Formula  Symmetry  Case  Theory  Remark  Result
SrAlGeH  P3m1  -1% biaxial strain parallel to (10-10)  MS2  -  electron effective mass m* 0.27 mₑ
C8H18N2S4  C2/m  -  r2SCAN+D3(BJ)  -  hole effective mass (harmonic mean over directions) 2.740 mₑ
As2S2Se  R3m  +1% biaxial strain parallel to (0001)  PBEsol+D3  -  hole effective mass (harmonic mean over directions) 0.457 mₑ
CoNiRu6  Cmmm  -  DFT (r2SCAN)  doubtful  formation enthalpy 0.40 eV per atom
RbHg2ScTe4  I222  -  DFT (PBEsol)  -  hole effective mass (harmonic mean over directions) 1.175 mₑ; shear modulus (VRH average) 5.85 GPa; Young's modulus (Voigt–Reuss–Hill average) 15.41 GPa; Poisson's ratio from the Hill-averaged bulk and shear moduli 0.317; v_L (polycrystal) 1.933 km s⁻¹
HfTa2WO10  P4  P = 10 GPa  hybrid DFT (HSE06)  -  strong-absorption onset (α = 10 μm⁻¹) 5.253 eV; R at 589 nm 12.75 %; optical constant n at 589 nm 2.111; extinction coefficient k at 589 nm 0.000; optical constant n at 193 nm 2.527
K2Li2TiSe4  C222  -  DFT (r2SCAN)  -  median of the energy distribution of optical transitions 5.560 eV
Mg3LuSc2N3O3  C2/m  -  hybrid DFT (HSE06)  -  electron effective mass m* 0.29 mₑ